Computed values

When B at the Σ3 (112)[1-10] symmetric tilt grain boundary of bcc W (Γ = 1/0.74 atoms/nm²) is calculated with DFT (PBEsol) (remark: the same calculation in r2SCAN missed its lab check), the solute binding energy at the most stable site relative to an interstitial site in bulk W, negative if bound is -1.64 eV.